Simulation summary

compound & symmetry & functional & remark & result \\
\hline
Th-Co compound ThCo3 & R-3m & r²SCAN & the magnetic order is undecided & largest atomic moment 1.50 μB; magnetisation 0.63 T; size of the spin polarisation at Fermi level 44 %; lead of parallel spins over the best other order 0.0 meV per magnetic atom \\
La5PtSi4 (lanthanum platinum silicide) & Cmcm & r²SCAN & - & volume 25.9 Å³/atom \\
La2NiTcO6 & P21/c & r²SCAN+U & - & density 7.06 g/cm³; energy above competing phases -24 meV/atom \\
Cs4PtCO3 & Cm & r²SCAN+rVV10 & - & net magnetic moment 0.00 μB/atom \\
Pt4Sn6Bi3Sb3 & R3 & r²SCAN & - & formation energy -0.32 eV/atom \\
MgAl2Se4 & I-4 & r²SCAN+rVV10 & - & density 3.72 g/cm³; energy above competing phases -23 meV/atom; cohesive energy 4.02 eV/atom \\
MgNiSi (magnesium nickel silicide) & Cmcm & derived from the RPA on formation and cohesion (on PBEsol's orbitals) & - & formation energy per Mg atom by the RPA -1.15 eV \\
MnRuIrSb (manganese ruthenium iridium antimonide) & F-43m & r²SCAN & - & net magnetic moment 1.25 μB/atom \\